Computed values

crystal, symmetry, theory, lowest ω_opt(Γ) (< 0 if imaginary) [cm⁻¹]
TiTa2C3, Immm, DFT-HSE06, 143.2
SnNbTa, No. 107, PET-OMat-S (machine-learned potential), 141.0